Calculated properties

Crystal  Theory  Remark  Thermochemical threshold Eth(0 K) [eV]
dissociative attachment process e + CHFI → I⁻ + CHF in the gas phase  ωB97M-V//ωB97X-D3(BJ)  not checked against measurements  -0.94
electron-induced heterolytic cleavage SOBr → SO⁺ + Br⁻ in the gas phase  PBE0-D3(BJ)//ωB97X-D3(BJ)  not checked against measurements  9.18